Calculated properties

1. zincblende boron phosphide, O substituting for P, charge +1, no free-carrier scattering, 1e20 defects/cm³: r2SCAN + T-matrix and Boltzmann transport (remark: this method missed its lab check on dopants that give free carriers) lattice thermal conductivity suppression (1 − κ_L/κ_L,0) at room temperature 55 %, excess thermal resistivity at room temperature 2.6 m K/kW
2. a single Mo adatom on Cu(100) with Mn in a quarter of its top layer: DFT-PBEsol (remark: functionals disagree on its spin; the added element's arrangement is assumed) energy change on exchange with a top-layer atom -0.249 eV
3. amorphous HfO2 surface at a coverage of 6.7 OH per nm², surface O atom (bonded to 2 H and Hf; donating an H bond to Cl, donating an H bond to O; 0.1 Å below the adsorbate-free surface's top heavy atom) beside reacted Si2Cl6 (split into Cl5Si2 (on O) and Cl (with no bond to the surface)), coverage 0.84 per nm²: r2SCAN ΔSCF on r2SCAN+rVV10 geometries (remark: its lab check passed, but had no case like this; one small patch, and a learned potential made the glass; other products may be lower) O 1s core-electron binding energy (CEBE) from the adsorbate-free substrate's vacuum level on a scale anchored to one measured line 537.79 eV, oxygen 1s core-electron binding energy shift (ΔCEBE) from the same level in the substrate 3.44 eV, initial-state O 1s chemical shift referenced to the substrate signal 1.78 eV, final-state term of ΔE_B(O 1s) relative to the substrate peak 1.66 eV
4. interstitial N at the NiAl(110)/Ru(0001) coincidence interface, one solute atom per 0.93 nm², matched at 8:15 surface cells, rotated by 30°, Ru strained by -0.2% and -2.2%: RPBE (remark: not checked against measurements; an idealized interface, with no sites tried inside the Ru) interstitial segregation energy from bulk NiAl at the lowest-energy segregation site (negative if exothermic) -1.01 eV
5. otherwise H-covered Ge(001)-2×1, with its top layer of Si, band of the Si-H stretch of SiH bonded to two Ge (one mode per cell) at the reacting site after the step Cl* + H* → HCl(g) (with both atoms from the first of two neighbouring top atoms that aren't dimerised (SiH-Cl and SiH-H); each site atom also has an outer H), 2.6 nm² cell: rev-vdW-DF2 (remark: the product may have lower forms) mean bond length ⟨r⟩ of the stretching bonds 1.506 angstrom
6. reaction Ru(EtCp)2* → Ru(EtCp)* + (EtCp)* on Ru(0001): harmonic transition-state theory on optB88-vdW//rev-vdW-DF2 (remark: the same calculation in rev-vdW-DF2 missed its lab check on barriers; the path may rise further; only an estimate, as no saddle converged) log10 k_fwd (s⁻¹) at 200 °C -3.2, log10 k_fwd (s⁻¹) at 300 °C -0.3, log10 k_fwd (s⁻¹) at 400 °C 1.7, log10 of the reverse rate coefficient in s⁻¹ per surface site at 300 °C, for unit coverages of the reacting species -20.7, log₁₀ of the surface reaction probability per collision from the gas phase at 300 °C -5.1
7. gaseous TiCl4(PMe3)⁻, doublet, anion of: tetrachloro(trimethylphosphine)titanium: ωB97X-D3(BJ) ZPE correction 3.271 eV
8. wurtzite Al0.67Sc0.33N with Ca on 8.33% of the cation sites and Hf on 8.33% of the cation sites, stress-free, one quasi-random Al24Sc16Hf4Ca4N48 cell, single domain: hybrid DFT (HSE06) (remark: the same calculation in r2SCAN+rVV10 missed its lab check; functionals disagree widely) effective thin-film piezoelectric constant d33,f, clamped in plane, along c 21.49 pm/V